Calculations on the neutral V_Ir defect in Ir3CaSrO8 (R3m, no. 160) (26-atom supercell, elemental reference states) with BLYP (remark: doubtful: it includes the strain energy of another functional's geometry) yield a defect formation enthalpy ΔH_f of 2.61 eV.
Calculations on the neutral V_Al defect (site 1 of 2) in GaIn7Al4N12 (P3m1, no. 156) (24-atom supercell, elemental reference states) with DFT-LDA (remark: doubtful: it includes the strain energy of another functional's geometry) yield a defect formation enthalpy ΔH_f of 8.46 eV.
With DFT (r2SCAN), we obtain for the neutral N_i defect in Al4GaYN6 (Cm, no. 8) (36-atom supercell, elemental reference states) (remark: doubtful: it includes the strain energy of another functional's geometry) a defect formation enthalpy ΔH_f of 3.19 eV.
With DFT (PBE), we obtain for a neutral Al-on-Ga antisite (site 1 of 2) in GaAlN2 (P3m1) (32-atom cell, from the pure elements) a defect formation enthalpy ΔH_f of -1.91 eV.
Calculations on the neutral H_i defect in NiO (R-3m, no. 166) (28-atom host supercell, O-rich regime) with DFT (PBEsol) yield a defect formation enthalpy ΔH_f of 1.54 eV.
Calculations on the neutral Sn_Ge defect in SnMg2GeO6 (R3, no. 146) (40-atom supercell, elemental reference states) with DFT (r2SCAN) (remark: doubtful: it includes the strain energy of another functional's geometry) yield a defect formation enthalpy ΔH_f of 0.10 eV.
Calculations on the neutral In_Cd defect in cubic spinel In2CdO4 (28-atom supercell, elemental reference states) with DFT (PBE) (remark: doubtful: it includes the strain energy of another functional's geometry) yield a defect formation enthalpy ΔH_f of -0.22 eV.
Calculations on the neutral V_N defect (next to 2 Ge and 1 Si) in ordered Ge2.5Si0.5N4 (I-4, no. 82) (28-atom supercell, elemental reference states) with DFT (PBEsol) yield a defect formation enthalpy ΔH_f of 3.28 eV.
Calculations on a neutral As-on-Sb antisite in SbAs4 (C2/m) (30-atom cell, Sb-rich) with MACE-MPA-0 (machine-learned potential) (remark: doubtful: it relaxed to a cell whose proportions differ from the given one's by over 8%) yield a defect formation enthalpy ΔH_f of -0.04 eV.
Calculations on the neutral V_Ga defect in GaNi3Mg2 (R-3m, no. 166) (24-atom supercell, elemental reference states) with MACE-MPA-0 (machine-learned potential) yield a defect formation enthalpy ΔH_f of 2.27 eV.
Calculations on the neutral V_S defect (next to 3 Mo) in NbMoS2Se2 (P3m1, no. 156) (24-atom supercell, elemental reference states) with PET-OMat-S (machine-learned potential) (remark: doubtful: it includes the strain energy of another functional's geometry) yield a defect formation enthalpy ΔH_f of 3.12 eV.
Calculations on the neutral V_Sc defect (site 2 of 3) in InSc3YN5 (Imm2, no. 44) (30-atom supercell, elemental reference states) with SevenNet-l3i5+D3(BJ) (machine-learned potential) yield a defect formation enthalpy ΔH_f of 8.07 eV.
Calculations on the neutral V_O defect (3-fold site) in MnInO3 (P6_3/mmc, no. 194) (30-atom supercell, elemental reference states) with DFT (r2SCAN) (remark: not the ground state; doubtful: it includes the strain energy of another functional's geometry) yield a defect formation enthalpy ΔH_f of 3.98 eV.
With PET-OMat-S (machine-learned potential), we obtain for a neutral Te vacancy (site 1 of 2) in Ge4SSeTe2 (Pm) (32-atom cell, from the pure elements) (remark: doubtful: it includes the strain energy of another functional's geometry) a defect formation enthalpy ΔH_f of 1.83 eV.
Calculations on the neutral V_N defect (site 1 of 2) in NbTaN (P31m, no. 157) (27-atom supercell, elemental reference states) with PET-MAD-S 1.6 (machine-learned potential) yield a defect formation enthalpy ΔH_f of 3.46 eV.
Calculations on a neutral O vacancy (3-fold site) in monoclinic ZrO2 (P21/c) (24-atom cell, Zr-rich) with DFT (PBEsol) yield a defect formation enthalpy ΔH_f of 0.96 eV.
Calculations on a neutral Al vacancy in InAlO3 (R32) (40-atom cell, from the pure elements) with RPBE (remark: doubtful: it includes the strain energy of another functional's geometry) yield a defect formation enthalpy ΔH_f of 11.08 eV.
Calculations on a neutral N vacancy (next to 1 Ge and 2 Si) in GeSi5N8 (I-4) (28-atom cell, from the pure elements) with r2SCAN+rVV10 (remark: doubtful: it includes the strain energy of another functional's geometry) yield a defect formation enthalpy ΔH_f of 4.65 eV.
Calculations on the neutral V_S defect (site 1 of 2) in 4H-SnS2 (24-atom host supercell, S-rich regime) with optB88-vdW yield a defect formation enthalpy ΔH_f of 1.49 eV.
With SevenNet-l3i5 (machine-learned potential), we obtain for the neutral Zn_Cd defect in Zn3CdMg2O6 (P3m1, no. 156) (48-atom supercell, elemental reference states) a defect formation enthalpy ΔH_f of -0.48 eV.
With DFT (PBEsol), we obtain for the neutral Hg_Se defect (site 2 of 2) in Hg6SSe2Te3 (P3m1, no. 156) (36-atom supercell, elemental reference states) a defect formation enthalpy ΔH_f of 1.54 eV.
Calculations on the neutral V_Zr defect in Zr2CS MAX phase (32-atom supercell, elemental reference states) with revPBE (remark: doubtful: it includes the strain energy of another functional's geometry) yield a defect formation enthalpy ΔH_f of 4.52 eV.
With DFT (r2SCAN), we obtain for the neutral V_Ti defect in Nb2TaTiC4 (P4mm, no. 99) (32-atom supercell, elemental reference states) a defect formation enthalpy ΔH_f of 5.99 eV.
Calculations on a neutral Ti vacancy in ZrTiH4 (C2/m) (24-atom cell, from the pure elements) with WC (remark: doubtful: it includes the strain energy of another functional's geometry) yield a defect formation enthalpy ΔH_f of 2.86 eV.